Calculated properties

HfFe5 in No. 65 | SevenNet-0 (machine-learned potential) (remark: doubtful: it relaxed to a cell whose proportions differ from the given one's by over 8%; without LO-TO splitting) | highest optical phonon frequency at Γ 230 cm⁻¹